Calculated properties

DFT-PBE predicts that neutral Zn_{Si} in zinc silicate-II (28-atom supercell) has an average outward displacement of the defect's nearest neighbors of 0.253 Å and a displacement d_max of the most displaced host atom of 0.254 Å. DFT-r2SCAN predicts that neutral V_{O} (site 2 of 3) in BaSrTa2O6 (P4/mmm) (30-atom supercell) has an average outward displacement of the defect's nearest neighbors of -0.112 Å and a displacement d_max of the most displaced host atom of 0.112 Å. DFT-PBEsol predicts that neutral V_{Ge} in CoNi3GeSi3 (Pm) (32-atom supercell) has an average outward displacement of the defect's nearest neighbors of -0.043 Å and a displacement d_max of the most displaced host atom of 0.127 Å. DFT-PBEsol predicts that neutral Pt_{Ni} in L10 NiPt (P4/mmm) (32-atom supercell) has an average outward displacement of the defect's nearest neighbors of 0.037 Å and a displacement d_max of the most displaced host atom of 0.054 Å. r2SCAN+D3(BJ) gives neutral V_{Te} (next to 2 Bi) in BiSb3Te6 (Cm) (30-atom supercell) an average outward displacement of the defect's nearest neighbors of -0.218 Å and a displacement d_max of the most displaced host atom of 0.317 Å. DFT-PBEsol predicts that a neutral Cd-on-Zn antisite in CdZnSeTe (R3m) (28-atom cell) has an average outward displacement of the defect's nearest neighbors of 0.144 Å and a displacement d_max of the most displaced host atom of 0.146 Å. DFT-PBEsol gives neutral V_{Zn} in MgCd2ZnS4 (P3m1) (biaxial ε∥ = +0.5% on (0001), 32 atoms/cell) an average outward displacement of the defect's nearest neighbors of 0.074 Å and a displacement d_max of the most displaced host atom of 0.299 Å. DFT-r2SCAN gives neutral V_{Nb} in Ba2CaPbNb4O12 (Fmmm) (40-atom supercell) an average outward displacement of the defect's nearest neighbors of 0.140 Å and a displacement d_max of the most displaced host atom of 0.537 Å. DFT-PBEsol gives neutral V_{Al} (site 2 of 4) in Ti3Al5 (Pmmm) (32-atom supercell) an average outward displacement of the defect's nearest neighbors of -0.022 Å and a displacement d_max of the most displaced host atom of 0.086 Å. DFT-r2SCAN predicts that neutral V_{Ti} in ZrTiN2 (R-3m) (28-atom supercell) has an average outward displacement of the defect's nearest neighbors of 0.120 Å and a displacement d_max of the most displaced host atom of 0.127 Å. DFT-PBEsol predicts that neutral V_{Ga} in GaAlO3 (R-3) (40-atom supercell) has an average outward displacement of the defect's nearest neighbors of 0.133 Å and a displacement d_max of the most displaced host atom of 0.182 Å. DFT-PBE predicts that neutral V_{O} (site 1 of 3) in tantalum pentoxide (Pbam) (28-atom supercell) has an average outward displacement of the defect's nearest neighbors of 0.001 Å and a displacement d_max of the most displaced host atom of 0.241 Å. PBE+D3(BJ) gives neutral V_{S} in Sn2SSe3 (P3m1) (24-atom supercell) an average outward displacement of the defect's nearest neighbors of 0.044 Å and a displacement d_max of the most displaced host atom of 0.655 Å. DFT-PBEsol predicts that neutral V_{Cu} in NbCu2 (Fd-3m) (24-atom supercell) has an average outward displacement of the defect's nearest neighbors of -0.126 Å and a displacement d_max of the most displaced host atom of 0.145 Å. DFT-PBEsol gives a neutral Ru vacancy in SrRuO3 (Cmcm) (30-atom cell) an average outward displacement of the defect's nearest neighbors of 0.256 Å and a displacement d_max of the most displaced host atom of 0.371 Å. DFT-PBEsol gives neutral V_{C} in ZrWAlC (P-6m2) (32-atom supercell) an average outward displacement of the defect's nearest neighbors of 0.018 Å and a displacement d_max of the most displaced host atom of 0.057 Å. rev-vdW-DF2 predicts that neutral V_{Sb} in SnBiSbSe4 (R3m) (28-atom supercell) has an average outward displacement of the defect's nearest neighbors of 0.039 Å and a displacement d_max of the most displaced host atom of 0.162 Å. PBE+D3(BJ) predicts that neutral S_{Se} in W2S3Se (Pmn2_1) (24-atom supercell) has an average outward displacement of the defect's nearest neighbors of -0.023 Å and a displacement d_max of the most displaced host atom of 0.023 Å. DFT-PBE gives neutral V_{N} (site 1 of 3) in HfZrTiN3 (Imm2) (30-atom supercell) an average outward displacement of the defect's nearest neighbors of 0.063 Å and a displacement d_max of the most displaced host atom of 0.102 Å. rev-vdW-DF2 predicts that neutral Ge_{Te} in Ge2STe (R3m) (28-atom supercell) has an average outward displacement of the defect's nearest neighbors of -0.248 Å and a displacement d_max of the most displaced host atom of 0.288 Å. DFT-PBE gives neutral V_{Sc} (site 1 of 3) in YSc5N6 (C2/m) (24-atom supercell) an average outward displacement of the defect's nearest neighbors of 0.173 Å and a displacement d_max of the most displaced host atom of 0.197 Å. DFT-r2SCAN gives a neutral In-on-Sc antisite (site 2 of 2) in Sc4InN5 (R-3m) (30-atom cell) an average outward displacement of the defect's nearest neighbors of 0.051 Å and a displacement d_max of the most displaced host atom of 0.071 Å. DFT-PBE predicts that neutral V_{Hg} in B2 MnHg (32-atom supercell) has an average outward displacement of the defect's nearest neighbors of -0.088 Å and a displacement d_max of the most displaced host atom of 0.089 Å. DFT-PBEsol predicts that a neutral As-on-Ga antisite in In2GaAs3 (I-4m2) (30-atom cell) has an average outward displacement of the defect's nearest neighbors of 0.119 Å and a displacement d_max of the most displaced host atom of 0.124 Å.